Calculated properties

We ran PBEsol ΔSCF on r2SCAN+rVV10 geometries on a surface Zn atom (bonded to 3 O, and to N of the adsorbate; 1.5 Å below the adsorbate-free surface's top heavy atom) beside intact adsorbed ZrCp(NMe2)3 on clean a-InGaZnO4 slab (θ = 0.86 nm⁻²) (remark: its lab check passed, but had no case like this; one small patch, and a learned potential made the glass; at best metastable, as a reacted form is lower) and found that its core-level Zn 2p3/2 binding-energy shift (relative to the substrate's own line) is 0.00 eV. We ran r2SCAN ΔSCF on r2SCAN+rVV10 geometries on a surface Zn atom (bonded to 4 O, and to O of the adsorbate; 1.1 Å below the adsorbate-free surface's top heavy atom) beside intact adsorbed MoO2Cl2 on hydroxylated wurtzite ZnO(0001) with a bridging OH density of 5.6 × 10¹⁴ cm⁻² (θ = 0.92 nm⁻²) (remark: its lab check passed, but had no case like this; the slab has an unscreened polarization field; partly dissociated, with a bond stretched by over 18%; the slab's own field lowers the top's lines by roughly 0.2 eV against the substrate's; a bond of the surface opens) and found that its core-level Zn 2p3/2 binding-energy shift (relative to the substrate's own line) is 0.10 eV and its initial-state part of the Zn 2p3/2 shift (relative to the substrate's own line) is -0.13 eV.